At the HSE06 level, tetragonal ordered Ba0.5Ca0.5WO4 (I-4m2, #119) shows a volume of 17 Å³/atom.

According to r2SCAN+rVV10, NiAs-type TiAs (P6_3/mmc, #194) has a volume of 18 Å³/atom.

At the MACE-MPA-0 (machine-learned potential) level, trigonal TiCr5Se6 (P-31m, #162) shows a volume of 19 Å³/atom.

At the r²SCAN level, tetragonal ordered Mg0.2Hg0.8Se0.8Te0.2 (I-4m2, #119) (ε_biax = +2.4% in the (001) plane) shows a volume of 30 Å³/atom.